Computed values

RePtS2Te2 [Imm2] by DFT-PBEsol => lattice parameter along the a axis 6.901 angstrom, unit-cell edge length b 7.596 angstrom, cell length c 10.57 angstrom, calculated density 8.400 g/cm^3, average distance from each atom to its closest neighbor 2.457 angstrom, min. internuclear distance 2.321 angstrom
lithium chloride (LiCl), (110) slab, roughly 7 Å in thickness, outermost Li sites occupied by Cu by DFT-PBEsol => EA 3.98 eV